First-principles data

Q: What does r2SCAN + transition-state theory give for an O vacancy in amorphous In-Ga-Zn oxide (In:Ga:Zn = 3:1:1) (remark: a learned potential made the glass; not checked against measurements)?
A: The standard deviation over samples of the activation energy of the defect's diffusivity (charge +2, 100 to 400 °C) is 0.19 eV.

Q: What does HISS + transition-state theory with r2SCAN prefactors give for low-density amorphous InGaZnO4 (mass density 5.24 g/cm³) containing an H_i defect (remark: a learned potential made the glass; the activation energy is too high, to judge by measurements)?
A: The standard deviation over samples of the activation energy of the defect's diffusivity (charge +1, 100 to 400 °C) is 0.17 eV.